Sn2PtS3Se3 in P3m1 (-1.2% uniaxial strain along [0001]) was studied in r²SCAN+D3(BJ), where its volume equals 22.8 A^3/atom.

SnTi<sub>4</sub>GeAs<sub>2</sub>Te<sub>4</sub> in I-42m (under 3 GPa) was studied in r²SCAN+D3(BJ), where its volume equals 19.5 A^3/atom.

Within RPA@r²SCAN, C40 VSi<sub>2</sub> is found to have a heat of formation of -0.40 eV/atom. In the lab, it shows a formation enthalpy of -122 kJ/mol (298 K, Knudsen effusion mass spectrometry).

MgCd<sub>2</sub>SeTe<sub>2</sub> in Cm was studied in GGA-PBEsol, where its calculated band gap E<sub>g</sub> equals 0.99 eV.